Computed values

Q: What does HSE06 give for near-interface oxygen vacancy in a-Al2O3/a-InGaZnO4 (2.5 Å into the a-InGaZnO4 from interface 2) (remark: one site in one model; the glass itself may hold the carrier; a nearby site is lower; a lower state of another sort isn't counted; a lower structure may be missing; this method missed its lab check)?
A: The E(+2/0) − EV, with EV of amorphous InGaZnO4 is 2.23 eV.

Q: What does HISS give for near-interface oxygen vacancy in a-SiO2/a-InGaZnO4 (at a depth of 3.1 Å in amorphous InGaZnO4 from interface 2, with 1 Ga, 1 In and 1 Zn nearest neighbors) (remark: one site in one model; a metastable level in HSE06; the glass itself may hold the carrier; not converged with the cell's size; a lower structure may be missing; the same calculation in HSE06 missed its lab check)?
A: The E(+2/+1) − EV, with EV of amorphous InGaZnO4 is 3.05 eV.

Q: What does HISS give for interstitial O near the interface of amorphous HfO2 on amorphous InGaZnO4 (3.9 Å into the amorphous HfO2 from interface 1, bonded to 3 Hf + 1 O at charge +2, bonded to 3 Hf at charge -2) (remark: one site in one model; not converged with the cell's size; the same calculation in HSE06 missed its lab check)?
A: The E(+2/+1) − EV, with EV of amorphous InGaZnO4 is 1.58 eV.